- tetragonal Al₂LuYO₆ in I4̄2m, at the lattice parameters of LaLuAl₂O₆: LDA electron band mass 0.70 m0
- hexagonal ZnCaO₂ in P6̄m2: PBEsol incompressibility 112 GPa